PdGe (P63/mmc), started as wurtzite / PBE / ΔE relative to Pnma: 340.0 meV atom⁻¹
WSSe (P-6m2) / PBE+D3(BJ) / mean atomic volume: 18.9 Å^3/atom
TiMoRh3Co3 (P4mm), +0.8% biaxial strain in the (001) plane / SCAN / density of electronic states g(E) within roughly 0.2 eV on either side of the Fermi level: 0.630 states/eV per atom
tetragonal ordered MgS0.4Se0.6 (I-4m2) / PET-OMat-S (machine-learned potential) / formation enthalpy: -1.31 eV atom⁻¹
monoclinic In2GeSiO7 (Cm), +1.6% isotropic strain within the (001) plane / PBEsol / lattice parameter along the a axis: 6.706 angstrom / lattice parameter b: 8.910 angstrom / c lattice constant: 4.784 angstrom / ρ: 5.272 g/cm3 / mean distance to the closest neighbouring atom: 1.767 angstrom / d_min(O–first shell): 1.618 angstrom
HgCd5Se2Te4 (P3m1) / PBE (remark: doubtful: it includes the strain energy of another functional's geometry) / formation enthalpy: -0.43 eV atom⁻¹
orthorhombic ordered Sn0.5Ge0.5 (Fmmm), (001)-plane biaxial strain: +4.5%, cell clamped out of plane / PBE / computed band gap: 0.00 eV
rhombohedral ordered Ga0.2Al0.8P (R3m), +1% isotropic strain within the (0001) plane / PET-OMat-S (machine-learned potential) / strain energy E_s: 2.337 meV atom⁻¹ / avg. in-plane stress (+ = tension): 1.766 GPa